cubic Y2O3, V_{O}–V_{Y} complex, q = 0, S = 1/2, 6-fold coordinated Y site with a mean O–Y distance of 2.28 Å, approximate C1 symmetry / DD-PBE0 on HSE06 geometries (remark: this charge is never the stable one) / spin population summed over all O atoms 1.02 electrons / spin population summed over all Y atoms -0.02 electrons